According to GGA-PBE, Nb₃MoS₈ in Cm (-2.4% biaxial strain in the (100) plane) has a density of states within about 0.4 eV of the Fermi energy of 0.502 states/eV per atom.

According to rev-vdW-DF2, WRe₃Te₈ in Imm2 has a density of states within about 0.4 eV of the Fermi energy of 0.523 states/eV per atom.

According to PW91, KFe2S6 in Fd-3m (remark: not the ground state) has a density of states within about 0.4 eV of the Fermi energy of 0.851 states/eV per atom, an electron spin polarization in an energy window around EF of -29.65 % and a largest on-site spin moment of 1.678 Bohr magnetons.

According to LDA, GaInBN₃ in P3m1 has a density of states within about 0.4 eV of the Fermi energy of 0.385 states/eV per atom.

According to LDA, YZr₂Ni₃Al₃ in Imm2 has a density of states within about 0.4 eV of the Fermi energy of 0.590 states/eV per atom.

At the GGA-PBEsol level, MnFePtPd in Pmmm shows a density of states within about 0.4 eV of the Fermi energy of 0.822 states/eV per atom and a largest on-site spin moment of 3.414 Bohr magnetons.

According to GGA-PBEsol, YFe₃GaBi in P6̄m2 (+3% uniaxial strain along [1-100], other dimensions held) has a density of states within about 0.4 eV of the Fermi energy of 0.679 states/eV per atom, a largest on-site spin moment of 2.150 Bohr magnetons, an energy difference ΔE with respect to the unstrained lattice of 7.479 meV per atom and a uniaxial stress (tension positive) of 4.589 GPa.

According to r2SCAN+D3(BJ)-ATM, Li₁₃Sn₅ in P3̄m1 (at 6 GPa) has a density of states within about 0.4 eV of the Fermi energy of 0.158 states/eV per atom.

At the PBE+D3(BJ) level, TaMoSn₂S₈ in Pmm2 (+0.5% biaxial strain in the (010) plane) shows a density of states within about 0.4 eV of the Fermi energy of 0.397 states/eV per atom, an energy difference ΔE with respect to the unstrained lattice of 0.407 meV per atom and an average of the two in-plane principal stresses (tension taken as positive) of 0.712 GPa.

According to GGA-PBE, Ti₅TaAl₂C₄ in P3m1 has a density of states within about 0.4 eV of the Fermi energy of 0.331 states/eV per atom.

According to GGA-PBEsol, CoNiSi₄ in P4/nmm (+5.4% shear strain between [001] and [100]) has a density of states within about 0.4 eV of the Fermi energy of 0.207 states/eV per atom, an energy difference ΔE with respect to the unstrained lattice of 12.43 meV per atom and a τ of 5.668 GPa.

At the LDA level, Hf₂SSe₂Te in Cm (+2.4% uniaxial strain along [001]) (remark: doubtful) shows a density of states within about 0.4 eV of the Fermi energy of 0.156 states/eV per atom.